Calculated properties

PtAl3 (space group C2/m) was studied in PBE, where its mean bond length between the Pt site and its 12 nearest neighbours equals 2.807 Å.
PdAl2Si2 (space group P-3m1) was studied in LDA, where its formation energy from the elements equals -0.1 eV per atom.
Within r2SCAN, Cd6Se5Te (space group P3m1) is found to have an electron band mass of 0.09 m₀.
Within PBEsol, ordered Mg0.5Hg0.25Zn0.25Se (space group P4mm) is found to have a D(E) averaged from about 0.2 eV below to about 0.2 eV above EF of 0.114 states/eV per atom.
Within PBE, LiBiSbCl (space group R3m) (at 1 GPa) is found to have an a-axis length of 4.105 Å, a unit cell dimension c of 26.36 Å, a density of 4.832 g/cc, a mean distance to the closest neighbouring atom of 2.655 Å and a mean bond length between the Li site and its 4 nearest neighbours of 2.558 Å.
CuSbOS (space group R3m) (at 2 GPa) was studied in PBE, where its lowest zone-center optical phonon frequency (negative if imaginary) equals 64.69 cm⁻¹, its one-third of the trace of the high-frequency dielectric tensor equals 10.68 and its zero-frequency electronic refractive index (directional average) equals 3.268.
IrPd3Si4 (space group Pm) (-1.5% uniaxial strain along [001]) was studied in PBE, where its a-axis length equals 5.594 Å, its unit-cell edge length b equals 3.506 Å, its unit cell dimension c equals 6.057 Å, its density equals 8.721 g/cc, its mean distance to the closest neighbouring atom equals 2.428 Å and its shortest Pd–neighbor distance in the first coordination shell equals 2.423 Å.
Within PBEsol, LiCrS2 (space group C2/m) is found to have a formation energy from the elements of -1.0 eV per atom.
ZrMoCoSi2 (space group I-4m2) (-0.5% biaxial strain in the (001) plane) was studied in MACE-MPA-0 (machine-learned potential), where its strain-induced change in total energy equals 0.464 meV per atom and its half-trace of the in-plane stress tensor (compression negative) equals -0.978 GPa.
Within MACE-MPA-0 (machine-learned potential), KYCo2O6 (space group P4/mmm) (remark: without LO-TO splitting) is found to have a highest optical phonon frequency at Γ of 501 cm⁻¹.
KBiHf2O6 (space group P4/mmm) was studied in r2SCAN, where its electron band mass equals 0.47 m₀.
Within MACE-MPA-0 (machine-learned potential), orthorhombic dimolybdenum carbide (+3% biaxial strain in the (001) plane) is found to have a V/N of 13 Å^3/atom.